Computed values

Task: estimate the B2GP-PLYP-D3(BJ)//ωB97X-D3(BJ) result for the gas-phase dissociative ionization e⁻ + Fe(CO)3(NCMe) → Fe(CO)3 + MeCN⁺ + 2 e⁻ (NCMe: acetonitrile) (remark: not checked against measurements; spin-contaminated).
Answer: thermochemical onset at 0 K 12.96 eV

Task: estimate the LDA on PBEsol geometries result for a random distribution of Al on the Cu sublattice of monoclinic AlCu (C2/m) (c = 6.0/100 per lattice site, or 12% relative to Cu sites only).
Answer: electronic density of states at the Fermi energy, N(E_F) 0.25 states/(eV atom)

Task: estimate the r2SCAN result for a F-on-O substitution in wurtzite beryllium monoxide (P6₃mc).
Answer: nearest-neighbour distance d_NN of F (neighbour: Be), charge -1 1.49 angstrom and magnitude of the F displacement from its lattice site for defect charge -1 0.81 angstrom

Task: estimate the r2SCAN result for an O atom (bonded to 1 In and 2 Zn; 3.10 Å from the defect) at an O vacancy holding one H (charge -1; as H on metal; the missing O was bonded to 2 In and 1 Zn; nearest metals In at 1.4 Å, In at 2.4 Å, Zn at 2.6 Å, Ga at 3.1 Å and In at 3.7 Å) in underdense amorphous InGaZnO₄ of density 4.75 g/cm³ (remark: not checked against measurements; a learned potential made the glass; metals trap two of the electrons, and in HSE06 such forms are almost never as stable as charge +1; without the cell's charged background, about 0.2 eV higher per unit of positive charge; with the core hole its sign may differ).
Answer: initial-state oxygen 1s core-electron binding energy minus its mean value in the film without defects -1.15 eV and O 1s binding energy shift without final-state effects, relative to the same atom in the absence of the defect -0.47 eV

Q: What does LDA give for α-PbO2-type TiO2 with 2 Dy for Ti and 1 O vacancy in 12 formula units (lowest arrangement found, stress-free) (remark: the same calculation in r2SCAN+rVV10 missed its lab check; the rutile cell is partly reconstructed; the rutile cell can't hold a distortion that may lower it; the α-PbO2-type cell is partly reconstructed; these methods wrongly put other TiO2 phases below rutile; the α-PbO2-type cell's phonons weren't tested)?
A: The energy relative to rutile is -90.2 meV per formula unit.

Task: estimate the r²SCAN+rVV10 result for a substrate-free ZrO₂ film with a thickness of 8 cation layers, cut parallel to the (101) plane of the polar Pca21 crystal (polar axis along c, 1 H₂O adsorbed on each surface and 1 H⁺ transferred from the positive to the negative surface per 37 Å² cell) (remark: not checked against measurements).
Answer: cation layer 7 effective coordination number (layers numbered from the +P face) 6.9 and cation layer 8 effective coordination number (layers numbered from the +P face) 5.7

Q: What does B2GP-PLYP-D3(BJ)//ωB97X-D3(BJ) give for the gas-phase dissociative electron attachment e⁻ + Ni(MeCp)H → NiH + MeCp⁻ (remark: not checked against measurements; spin-contaminated)?
A: The thermochemical onset at 0 K is 1.42 eV.

Task: estimate the LAK + Boltzmann transport with a constant mean free path result for tetragonal CuZr₄P (P4/mcc) (r2SCAN-optimized geometry) (remark: the same calculation in r2SCAN missed its lab check).
Answer: ordinary low-field Hall coefficient R_H for B ∥ a at 295 K (negative for electrons) 1.70 ×10⁻¹⁰ m³/C, ordinary Hall coefficient R_0 in the low-field limit (T = 295 K, H ∥ c, negative for electrons) 0.265 ×10⁻¹⁰ m³/C and ordinary Hall effect (OHE) coefficient averaged over orientations at 295 K (weak field, negative for electrons) 1.22 ×10⁻¹⁰ m³/C

Task: estimate the r²SCAN-D4/SMD//B3LYP-D4 result for OH⁻ attack on a Ge(SiH₃)F₂-SiH₃ cluster representing SiGe with Ge–Si bond rupture in aqueous medium (plus 3 explicit H2O, etchant conc. 1 M, proceeding associatively) (remark: this method missed its lab check; ωB97M-V's barriers for Ge and SiGe are far above those from measured etch rates).
Answer: Gibbs free energy of activation ΔG‡ at 25 °C for the greatest climb from the reactants or any previously reached minimum 109.5 kJ/mol and decadic logarithm of the Eyring–Polanyi rate per bond in s⁻¹ at 25 °C with etchant at 1 mol dm⁻³ -6.4

Q: What does rev-vdW-DF2 give for the band of the skeletal bend at N bonded to two C and Si (mixed with the skeletal bend at Si bonded to two C, N and O; one mode per cell) at the reacting site after the step O-H* + SiMe2(NMe2)2 → O-SiMe2(NMe2)* + HNMe2 on SiO₂(101) (α-cristobalite, 4.9 single silanols/nm²) (1.6 nm² per periodic cell) (remark: such values missed their lab check in r2SCAN+rVV10; the product may have lower forms; less sure, as it couples to atoms that were held)?
A: The harm. freq. is 410 cm-1.

Q: What does HSE06 (partly with r²SCAN force constants) + T-matrix and Boltzmann transport give for interstitial Zn in α-Al2O3 (R-3c) (charge +2, no free-carrier scattering, 1e20 defects/cm³, averaged over directions) (remark: the same calculation in r2SCAN missed its lab check on dopants that give free carriers; the defect's scattering is probably a little low)?
A: The relative reduction in κ_ph (300 K) is 25 % and the additional thermal resistivity at 300 K is 9.1 m K/kW.

Q: What does r2SCAN give for TiN (Fm-3m) (under a constant hydrostatic tension of 2 GPa, in tension along [111], other stresses relaxed, stress and strain counted from the hydrostatic state) (remark: past the first instability in r2SCAN)?
A: The length of the most stretched Ti–N bond at 30% tensile strain is 2.308 angstrom, the length of the most stretched Ti–N bond at 32.5% tensile strain is 2.328 angstrom, the length of the most stretched Ti–N bond at 35% tensile strain is 2.350 angstrom, the length of the most stretched Ti–N bond at 37.5% tensile strain is 2.371 angstrom, the length of the most stretched Ti–N bond at 40% tensile strain is 2.393 angstrom and the length of the most stretched Ti–N bond at 42.5% tensile strain is 2.414 angstrom.

Task: estimate the r²SCAN+rVV10 result for the reaction [C6H6N]* + HfCl4 → Cl* + [C6H6N]HfCl3 at a full inhibitor layer of aniline (bound by aniline + OH* → C6H6N* + H2O; 4.2 per nm²), less one molecule per cell, on Cu2O(100) with 5.6 bridging OH per nm² (a model of copper's native oxide) (1.43 nm² cell) (remark: not checked against measurements; a surface atom is drawn up, over an unknown barrier).
Answer: reaction energy including product desorption, relative to the separated reactants 0.40 eV

Task: estimate the r2SCAN result for Cl substituting for Co at the coincidence interface of Si-terminated CoSi2(111) with Si-terminated 3C-SiC(111) (solute on an Co site 1.9 Å from the interface, one per 1.10 nm², 9:13 cell match, 13.9° rotation, SiC strain 1.5% and 1.5%) (remark: not checked against measurements; an idealized interface, with no sites tried inside the SiC; a lower, rearranged form isn't counted).
Answer: bulk-to-segregation-site energy difference for the solute, substitutional in bulk CoSi₂ as reference (negative = exothermic segregation) -0.83 eV

Q: What does PBE0-D3(BJ)//ωB97X-D3(BJ) give for the exchange reaction AlCl₃(g) + AlI₃(g) → AlCl₂I(g) + AlClI₂(g) (remark: not checked against measurements)?
A: The Δ_rH(298 K) is 2.3 kJ/mol.

Task: estimate the transition-state theory with Eckart tunneling on CCSD(T)//ωB97X-D3(BJ) result for the exchange reaction SiBr₄(g) + AlH₃(g) → SiHBr₃(g) + AlH₂Br(g) (remark: not checked against measurements; overstated, as the saddle lies below the reactants; its basis overbinds saddles with such heavy atoms, so the barrier is probably too low).
Answer: log₁₀[k_∞(100 °C)/(cm³ molec⁻¹ s⁻¹)] -14.8, log₁₀[k_∞(200 °C)/(cm³ molec⁻¹ s⁻¹)] -14.5, log₁₀[k_∞(300 °C)/(cm³ molec⁻¹ s⁻¹)] -14.3 and log₁₀[k_∞(400 °C)/(cm³ molec⁻¹ s⁻¹)] -14.1